r2SCAN+rVV10//rev-vdW-DF2 run on Ru(10-15) with adsorbed CC(O)O (remark: the same calculation in rev-vdW-DF2 missed its lab check) finished: formation energy (against CH4(g), H2O(g) and H2(g)) = 1.94 eV
ωB97M-V/SMD//B3LYP-D4 with 12 explicit outer waters run on aqueous [Zn(HSO4)(H2O)5]⁺, octahedral, singlet, ligand bound by 1 sulfuryl O, protonated at sulfuryl O; ligand, in any protonation state: sulfate finished: total intrinsic atomic orbital charge on the outer waters = 0.47 e
RPBE + transition-state theory with r2SCAN vibrations run on Ni₅Al₃ intermetallic [Cmmm], V_{Ni} center, a < b setting (remark: the same calculation in r2SCAN missed its lab check on diffusion in compounds) finished: log10 of the defect's own diffusion coefficient in cm²/s at 300 °C (along c) = -16.1
r2SCAN meta-GGA run on amorphous InGaZnO4 of low density (5.24 g/cm³), O atom (bonded to 2 In and 1 Ga; to 2 In, 1 Ga and 1 Zn without the defect; 2.97 Å from the defect) at interstitial H (charge -1; as H on metal; nearest metals Zn at 1.8 Å, In at 1.9 Å, Zn at 2.7 Å, Ga at 2.7 Å and In at 2.8 Å) (remark: not checked against measurements; a learned potential made the glass; usually not the lowest form at this charge; includes a lasting rearrangement of the glass; without the cell's charged background, about 0.2 eV higher per unit of positive charge; with the core hole its sign may differ) finished: initial-state O 1s binding-energy shift (relative to its element's mean in the defect-free film) = 0.29 eV, initial-state O 1s binding-energy shift (relative to the same atom without the defect) = -0.20 eV
ωB97X-D3(BJ) run on gaseous GeBrI⁺, doublet, cation of: bromoiodogermylene finished: Ge-Br distance = 2.216 Å, Ge-I distance = 2.417 Å, Br-Ge-I angle = 121 degrees
harmonic transition-state theory on rev-vdW-DF2 run on reaction Ti(N(CH3)2)3(Cp)* + H* → Ti(N(CH3)2)3* + CpH* on Al-terminated γ-TiAl(110) (remark: this method missed its lab check on barriers; the program warned about an electronic state; only an estimate, as no saddle converged) finished: log10 of the forward rate constant in s⁻¹ (200 °C, per site at unit coverages) = -5.5, log10 of the forward rate constant in s⁻¹ (300 °C, per site at unit coverages) = -2.2, log10 of the forward rate constant in s⁻¹ (400 °C, per site at unit coverages) = 0.1, log10 of the backward rate constant in s⁻¹ (300 °C, per site at unit coverages) = -5.2
r2SCAN on r2SCAN+rVV10 geometries run on SiO₂ (amorphous, 4.1 surface OH per nm²), C atom (in a molecule with no bond to the surface; bonded to O and Ru; C-O 1.14 Å, C-Ru 1.93 Å; one of 2 alike) of intact adsorbed tricarbonyl(1,3-cyclohexadiene)ruthenium, adsorbed at a surface density of 0.69 × 10¹⁴ per cm² (remark: one small patch, and a learned potential made the glass; the surface is metastable, as it has a lower form) finished: Bader charge of C (ground state) = 1.01 e, Bader charge of C (with the core hole, counting its charge) = 0.45 e, adsorbate's gain of Bader electrons with the core hole (which overstates the charge transfer) = 0.06
RPBE on rescaled rev-vdW-DF2 geometries run on substitutional Br impurity at a lattice site 3.6 Å beneath the (100) surface of Cu (remark: the same calculation in rev-vdW-DF2 missed its lab check on pure metals) finished: substitution energy (Br taken from gaseous HBr minus ½ H2, Cu returned to solid Cu) = 2.66 eV, segregation energy (from the like site 5.4 Å deep, negative if this site is favored) = 0.10 eV
r2SCAN+rVV10 run on clean GaAs(001)-c(4×4)β, strained by −3.0% in its plane, reaction 2 As (top layer) → As2(g) + a dimer vacancy (desorption of a group V dimer) at the two atoms of one dimer (bare As and bare As), at the center dimer of a dimer block, 1.20 nm² supercell (remark: for the first to leave a perfect terrace) finished: zero-point correction to the reaction energy (to the separated products) = -0.06 eV
HSE06 hybrid DFT run on sapphire (alumina), Mg_{Al}–Hᵢ pair, charge -1, spin 1/2, about C3 symmetry, nucleus: H with 1 Mg at 1.90 Å, 1 Al at 1.91 Å and 6 O at 2.03 to 2.10 Å, part of the defect and with the most spin (remark: this charge is never the stable one) finished: principal ¹H hyperfine value (smallest in size) = 1423 MHz, principal ¹H hyperfine value (middle in size) = 1423 MHz, principal ¹H hyperfine value (largest in size) = 1446 MHz
B3LYP-D4/C-PCM run on first saddle point along the reaction coordinate for Si–O cleavage by HF₂⁻ in water (SiO₂ modeled as a Si(OSiH₃)(OH)F-OSiH₃ cluster), 3 further explicit waters, etchant at 1 mol/L, associative path; at this point: Si-F forms and 2 H transfers finished: Si-O distance (bond to the leaving group) = 1.628 Å, magnitude of the imaginary frequency = 159 cm-1, Si-F distance (forming bond) = 2.295 Å, angle between the forming bond and the bond to the leaving group = 80 degrees
r2SCAN+rVV10 run on unsupported 6-cation-layer HfO₂ (100) slab cleaved from the monoclinic P21/c phase, 2 N substituted for 3 O, 1× per 27 Å² surface cell on each side (remark: not checked against measurements) finished: change from the bulk in the spacing between cation layers 1 and 2 (counted from the face with the higher vacuum level) = -9.3 %, change from the bulk in the spacing between cation layers 2 and 3 (counted from the face with the higher vacuum level) = -0.6 %, change from the bulk in the spacing between cation layers 3 and 4 (counted from the face with the higher vacuum level) = -0.2 %, change from the bulk in the spacing between cation layers 4 and 5 (counted from the face with the higher vacuum level) = 0.2 %, change from the bulk in the spacing between cation layers 5 and 6 (counted from the face with the higher vacuum level) = -8.5 %